Computed values

With scalar-relativistic r2SCAN, we obtain for an isolated pair of neutral O and Xe atoms (lowest electronic state found, classical scattering by the repulsive part of the potential, by centre-of-mass energy) (remark: not checked against measurements) a transport cross-section σ<sub>tr</sub> at E = 100 eV of 3.19 Å², a transport cross-section σ<sub>tr</sub> at E = 300 eV of 1.93 Å², a transport cross-section σ<sub>tr</sub> at E = 1000 eV of 0.930 Å² and a transport cross-section σ<sub>tr</sub> at E = 3000 eV of 0.425 Å².

Calculations on an isolated neutral Sn–Au atom pair (classical trajectories on the repulsive branch of the lowest potential curve found, at the stated c.m. energy) with scalar-relativistic CCSD(T) (remark: not checked against measurements) yield a transport cross-section σ<sub>tr</sub> at E = 100 eV of 5.77 Å² and a transport cross-section σ<sub>tr</sub> at E = 300 eV of 3.83 Å².

Calculations on an isolated neutral S–Ir atom pair (classical trajectories on the repulsive branch of the lowest potential curve found, at the stated c.m. energy) with scalar-relativistic r2SCAN (remark: not checked against measurements) yield a transport cross-section σ<sub>tr</sub> at E = 100 eV of 3.93 Å², a transport cross-section σ<sub>tr</sub> at E = 300 eV of 2.54 Å², a transport cross-section σ<sub>tr</sub> at E = 1000 eV of 1.37 Å² and a transport cross-section σ<sub>tr</sub> at E = 3000 eV of 0.704 Å².

With scalar-relativistic MP2, we obtain for an isolated neutral H–F atom pair (classical trajectories on the repulsive branch of the lowest potential curve found, at the stated c.m. energy) (remark: not checked against measurements) a transport cross-section σ<sub>tr</sub> at E = 100 eV of 0.362 Å², a transport cross-section σ<sub>tr</sub> at E = 300 eV of 0.156 Å² and a transport cross-section σ<sub>tr</sub> at E = 1000 eV of 0.0423 Å².

Calculations on an isolated neutral Be–Cr atom pair (classical trajectories on the repulsive branch of the lowest potential curve found, at the stated c.m. energy) with scalar-relativistic r2SCAN (remark: not checked against measurements) yield a transport cross-section σ<sub>tr</sub> at E = 100 eV of 1.70 Å², a transport cross-section σ<sub>tr</sub> at E = 300 eV of 0.893 Å², a transport cross-section σ<sub>tr</sub> at E = 1000 eV of 0.364 Å² and a transport cross-section σ<sub>tr</sub> at E = 3000 eV of 0.141 Å².

Calculations on an isolated neutral P–Ba atom pair (classical trajectories on the repulsive branch of the lowest potential curve found, at the stated c.m. energy) with scalar-relativistic MP2 (remark: not checked against measurements; less sure, as one determinant describes the pair poorly) yield a transport cross-section σ<sub>tr</sub> at E = 100 eV of 4.77 Å² and a transport cross-section σ<sub>tr</sub> at E = 300 eV of 2.78 Å².

Calculations on an isolated pair of neutral Si and Ge atoms (lowest electronic state found, classical scattering by the repulsive part of the potential, by centre-of-mass energy) with scalar-relativistic ωB97M-V (remark: not checked against measurements) yield a transport cross-section σ<sub>tr</sub> at E = 100 eV of 3.13 Å², a transport cross-section σ<sub>tr</sub> at E = 300 eV of 1.83 Å², a transport cross-section σ<sub>tr</sub> at E = 1000 eV of 0.940 Å² and a transport cross-section σ<sub>tr</sub> at E = 3000 eV of 0.436 Å².

Calculations on an isolated neutral C–Ru atom pair (classical trajectories on the repulsive branch of the lowest potential curve found, at the stated c.m. energy) with scalar-relativistic LDA (remark: not checked against measurements) yield a transport cross-section σ<sub>tr</sub> at E = 100 eV of 2.26 Å², a transport cross-section σ<sub>tr</sub> at E = 300 eV of 1.42 Å², a transport cross-section σ<sub>tr</sub> at E = 1000 eV of 0.682 Å² and a transport cross-section σ<sub>tr</sub> at E = 3000 eV of 0.302 Å².

Calculations on an isolated neutral Br–Kr atom pair (classical trajectories on the repulsive branch of the lowest potential curve found, at the stated c.m. energy) with scalar-relativistic Hartree-Fock (remark: not checked against measurements) yield a transport cross-section σ<sub>tr</sub> at E = 100 eV of 4.82 Å², a transport cross-section σ<sub>tr</sub> at E = 300 eV of 2.86 Å², a transport cross-section σ<sub>tr</sub> at E = 1000 eV of 1.48 Å² and a transport cross-section σ<sub>tr</sub> at E = 3000 eV of 0.777 Å².

Calculations on an isolated pair of neutral Ti and Mn atoms (lowest electronic state found, classical scattering by the repulsive part of the potential, by centre-of-mass energy) with scalar-relativistic CCSD(T) (remark: not checked against measurements; less sure, as one determinant describes the pair poorly) yield a transport cross-section σ<sub>tr</sub> at E = 100 eV of 2.80 Å², a transport cross-section σ<sub>tr</sub> at E = 300 eV of 1.77 Å², a transport cross-section σ<sub>tr</sub> at E = 1000 eV of 0.986 Å² and a transport cross-section σ<sub>tr</sub> at E = 3000 eV of 0.488 Å².

With scalar-relativistic CCSD(T), we obtain for an isolated pair of neutral In and Au atoms (lowest electronic state found, classical scattering by the repulsive part of the potential, by centre-of-mass energy) (remark: not checked against measurements) a transport cross-section σ<sub>tr</sub> at E = 100 eV of 5.78 Å² and a transport cross-section σ<sub>tr</sub> at E = 300 eV of 3.80 Å².

With scalar-relativistic r2SCAN, we obtain for an isolated neutral Nb–Ta atom pair (classical trajectories on the repulsive branch of the lowest potential curve found, at the stated c.m. energy) (remark: not checked against measurements) a transport cross-section σ<sub>tr</sub> at E = 100 eV of 4.66 Å², a transport cross-section σ<sub>tr</sub> at E = 300 eV of 3.16 Å², a transport cross-section σ<sub>tr</sub> at E = 1000 eV of 1.87 Å² and a transport cross-section σ<sub>tr</sub> at E = 3000 eV of 1.05 Å².

With scalar-relativistic PBE0, we obtain for an isolated neutral Sc–Sb atom pair (classical trajectories on the repulsive branch of the lowest potential curve found, at the stated c.m. energy) (remark: not checked against measurements) a transport cross-section σ<sub>tr</sub> at E = 100 eV of 4.75 Å², a transport cross-section σ<sub>tr</sub> at E = 300 eV of 2.83 Å², a transport cross-section σ<sub>tr</sub> at E = 1000 eV of 1.44 Å² and a transport cross-section σ<sub>tr</sub> at E = 3000 eV of 0.729 Å².

With scalar-relativistic Hartree-Fock, we obtain for an isolated neutral Ca–Xe atom pair (classical trajectories on the repulsive branch of the lowest potential curve found, at the stated c.m. energy) (remark: not checked against measurements) a transport cross-section σ<sub>tr</sub> at E = 100 eV of 5.50 Å², a transport cross-section σ<sub>tr</sub> at E = 300 eV of 3.11 Å², a transport cross-section σ<sub>tr</sub> at E = 1000 eV of 1.50 Å² and a transport cross-section σ<sub>tr</sub> at E = 3000 eV of 0.737 Å².

With scalar-relativistic ωB97M-V, we obtain for an isolated neutral Sr–Hg atom pair (classical trajectories on the repulsive branch of the lowest potential curve found, at the stated c.m. energy) (remark: not checked against measurements) a transport cross-section σ<sub>tr</sub> at E = 100 eV of 5.44 Å², a transport cross-section σ<sub>tr</sub> at E = 300 eV of 3.46 Å², a transport cross-section σ<sub>tr</sub> at E = 1000 eV of 1.99 Å² and a transport cross-section σ<sub>tr</sub> at E = 3000 eV of 1.09 Å².

Calculations on an isolated neutral Ca–Ru atom pair (classical trajectories on the repulsive branch of the lowest potential curve found, at the stated c.m. energy) with scalar-relativistic ωB97M-V (remark: not checked against measurements) yield a transport cross-section σ<sub>tr</sub> at E = 100 eV of 3.75 Å², a transport cross-section σ<sub>tr</sub> at E = 300 eV of 2.39 Å², a transport cross-section σ<sub>tr</sub> at E = 1000 eV of 1.32 Å² and a transport cross-section σ<sub>tr</sub> at E = 3000 eV of 0.655 Å².

Calculations on an isolated neutral In–I atom pair (classical trajectories on the repulsive branch of the lowest potential curve found, at the stated c.m. energy) with scalar-relativistic r2SCAN (remark: not checked against measurements) yield a transport cross-section σ<sub>tr</sub> at E = 100 eV of 5.66 Å², a transport cross-section σ<sub>tr</sub> at E = 300 eV of 3.67 Å², a transport cross-section σ<sub>tr</sub> at E = 1000 eV of 2.09 Å² and a transport cross-section σ<sub>tr</sub> at E = 3000 eV of 1.12 Å².

Calculations on an isolated pair of neutral He and Tc atoms (lowest electronic state found, classical scattering by the repulsive part of the potential, by centre-of-mass energy) with scalar-relativistic LDA (remark: not checked against measurements) yield a transport cross-section σ<sub>tr</sub> at E = 100 eV of 1.54 Å², a transport cross-section σ<sub>tr</sub> at E = 300 eV of 0.798 Å², a transport cross-section σ<sub>tr</sub> at E = 1000 eV of 0.327 Å² and a transport cross-section σ<sub>tr</sub> at E = 3000 eV of 0.115 Å².

With scalar-relativistic ωB97M-V, we obtain for an isolated neutral Zn–Ru atom pair (classical trajectories on the repulsive branch of the lowest potential curve found, at the stated c.m. energy) (remark: not checked against measurements) a transport cross-section σ<sub>tr</sub> at E = 100 eV of 4.11 Å², a transport cross-section σ<sub>tr</sub> at E = 300 eV of 2.58 Å², a transport cross-section σ<sub>tr</sub> at E = 1000 eV of 1.42 Å² and a transport cross-section σ<sub>tr</sub> at E = 3000 eV of 0.778 Å².

Calculations on an isolated neutral Ge–Xe atom pair (classical trajectories on the repulsive branch of the lowest potential curve found, at the stated c.m. energy) with scalar-relativistic r2SCAN (remark: not checked against measurements) yield a transport cross-section σ<sub>tr</sub> at E = 100 eV of 5.07 Å², a transport cross-section σ<sub>tr</sub> at E = 300 eV of 3.09 Å², a transport cross-section σ<sub>tr</sub> at E = 1000 eV of 1.71 Å² and a transport cross-section σ<sub>tr</sub> at E = 3000 eV of 0.891 Å².

With scalar-relativistic CCSD(T), we obtain for an isolated neutral Li–Cr atom pair (classical trajectories on the repulsive branch of the lowest potential curve found, at the stated c.m. energy) (remark: not checked against measurements; less sure, as one determinant describes the pair poorly) a transport cross-section σ<sub>tr</sub> at E = 100 eV of 1.54 Å², a transport cross-section σ<sub>tr</sub> at E = 300 eV of 0.741 Å², a transport cross-section σ<sub>tr</sub> at E = 1000 eV of 0.297 Å² and a transport cross-section σ<sub>tr</sub> at E = 3000 eV of 0.109 Å².

With scalar-relativistic ωB97M-V, we obtain for an isolated neutral Pd–Hg atom pair (classical trajectories on the repulsive branch of the lowest potential curve found, at the stated c.m. energy) (remark: not checked against measurements) a transport cross-section σ<sub>tr</sub> at E = 100 eV of 5.67 Å², a transport cross-section σ<sub>tr</sub> at E = 300 eV of 3.68 Å², a transport cross-section σ<sub>tr</sub> at E = 1000 eV of 2.11 Å² and a transport cross-section σ<sub>tr</sub> at E = 3000 eV of 1.19 Å².

With scalar-relativistic MP2, we obtain for an isolated neutral Li–Cs atom pair (classical trajectories on the repulsive branch of the lowest potential curve found, at the stated c.m. energy) (remark: not checked against measurements; less sure, as one determinant describes the pair poorly) a transport cross-section σ<sub>tr</sub> at E = 100 eV of 2.57 Å², a transport cross-section σ<sub>tr</sub> at E = 300 eV of 1.29 Å², a transport cross-section σ<sub>tr</sub> at E = 1000 eV of 0.529 Å² and a transport cross-section σ<sub>tr</sub> at E = 3000 eV of 0.208 Å².

Calculations on an isolated neutral Ca–Te atom pair (classical trajectories on the repulsive branch of the lowest potential curve found, at the stated c.m. energy) with scalar-relativistic LDA (remark: not checked against measurements) yield a transport cross-section σ<sub>tr</sub> at E = 100 eV of 4.85 Å², a transport cross-section σ<sub>tr</sub> at E = 300 eV of 2.88 Å², a transport cross-section σ<sub>tr</sub> at E = 1000 eV of 1.45 Å² and a transport cross-section σ<sub>tr</sub> at E = 3000 eV of 0.719 Å².

Calculations on an isolated neutral Ne–Re atom pair (classical trajectories on the repulsive branch of the lowest potential curve found, at the stated c.m. energy) with scalar-relativistic PBE0 (remark: not checked against measurements) yield a transport cross-section σ<sub>tr</sub> at E = 100 eV of 3.33 Å², a transport cross-section σ<sub>tr</sub> at E = 300 eV of 1.97 Å², a transport cross-section σ<sub>tr</sub> at E = 1000 eV of 1.04 Å² and a transport cross-section σ<sub>tr</sub> at E = 3000 eV of 0.519 Å².

With scalar-relativistic r2SCAN, we obtain for an isolated neutral Ag–Ir atom pair (classical trajectories on the repulsive branch of the lowest potential curve found, at the stated c.m. energy) (remark: not checked against measurements) a transport cross-section σ<sub>tr</sub> at E = 100 eV of 5.29 Å², a transport cross-section σ<sub>tr</sub> at E = 300 eV of 3.48 Å², a transport cross-section σ<sub>tr</sub> at E = 1000 eV of 2.05 Å² and a transport cross-section σ<sub>tr</sub> at E = 3000 eV of 1.17 Å².

With scalar-relativistic MP2, we obtain for an isolated pair of neutral F and Co atoms (lowest electronic state found, classical scattering by the repulsive part of the potential, by centre-of-mass energy) (remark: not checked against measurements) a transport cross-section σ<sub>tr</sub> at E = 100 eV of 2.21 Å², a transport cross-section σ<sub>tr</sub> at E = 300 eV of 1.26 Å², a transport cross-section σ<sub>tr</sub> at E = 1000 eV of 0.624 Å² and a transport cross-section σ<sub>tr</sub> at E = 3000 eV of 0.283 Å².

With scalar-relativistic PBE0, we obtain for an isolated pair of neutral Mg and Hg atoms (lowest electronic state found, classical scattering by the repulsive part of the potential, by centre-of-mass energy) (remark: not checked against measurements) a transport cross-section σ<sub>tr</sub> at E = 100 eV of 4.05 Å², a transport cross-section σ<sub>tr</sub> at E = 300 eV of 2.44 Å², a transport cross-section σ<sub>tr</sub> at E = 1000 eV of 1.25 Å² and a transport cross-section σ<sub>tr</sub> at E = 3000 eV of 0.623 Å².

Calculations on an isolated neutral K–Pd atom pair (classical trajectories on the repulsive branch of the lowest potential curve found, at the stated c.m. energy) with scalar-relativistic CCSD(T) (remark: not checked against measurements) yield a transport cross-section σ<sub>tr</sub> at E = 100 eV of 3.91 Å², a transport cross-section σ<sub>tr</sub> at E = 300 eV of 2.43 Å², a transport cross-section σ<sub>tr</sub> at E = 1000 eV of 1.33 Å² and a transport cross-section σ<sub>tr</sub> at E = 3000 eV of 0.657 Å².

Calculations on an isolated neutral La–Ta atom pair (classical trajectories on the repulsive branch of the lowest potential curve found, at the stated c.m. energy) with scalar-relativistic PBE0 (remark: not checked against measurements) yield a transport cross-section σ<sub>tr</sub> at E = 100 eV of 5.57 Å², a transport cross-section σ<sub>tr</sub> at E = 300 eV of 3.69 Å², a transport cross-section σ<sub>tr</sub> at E = 1000 eV of 2.14 Å² and a transport cross-section σ<sub>tr</sub> at E = 3000 eV of 1.21 Å².

With scalar-relativistic LDA, we obtain for an isolated pair of neutral C and As atoms (lowest electronic state found, classical scattering by the repulsive part of the potential, by centre-of-mass energy) (remark: not checked against measurements) a transport cross-section σ<sub>tr</sub> at E = 100 eV of 2.24 Å², a transport cross-section σ<sub>tr</sub> at E = 300 eV of 1.23 Å², a transport cross-section σ<sub>tr</sub> at E = 1000 eV of 0.572 Å² and a transport cross-section σ<sub>tr</sub> at E = 3000 eV of 0.241 Å².

With scalar-relativistic r2SCAN, we obtain for an isolated neutral Si–Y atom pair (classical trajectories on the repulsive branch of the lowest potential curve found, at the stated c.m. energy) (remark: not checked against measurements) a transport cross-section σ<sub>tr</sub> at E = 100 eV of 3.93 Å², a transport cross-section σ<sub>tr</sub> at E = 300 eV of 2.27 Å², a transport cross-section σ<sub>tr</sub> at E = 1000 eV of 1.07 Å² and a transport cross-section σ<sub>tr</sub> at E = 3000 eV of 0.505 Å².